orthorhombic Sr2Ru2N3F3 [Fmm2] was studied in DFT (PBE) (remark: doubtful), where its volume equals 18 Å³ per atom. tetragonal GeSc2Se2Te2 [I-4m2] (biaxial ε_∥ = +1%, (001) plane) was studied in DFT (PBEsol) (remark: doubtful: the gap is so narrow that the bands may be inverted), where its hole mass (harmonic mean over directions) equals 0.266 m_e. monoclinic ordered SnSe0.5Te0.5 [Cm] was studied in DFT (PBEsol) (remark: doubtful: the gap is so narrow that the bands may be crossed or inverted), where its calculated band gap equals 0.1 eV. Within PBE+D4, trigonal ordered In0.25Ga0.75Te [P3m1] (+2% axial strain along [1-100] at fixed cross-section) (remark: doubtful: the gap is so narrow that the bands may be crossed or inverted) is found to have a calculated band gap of 0.1 eV.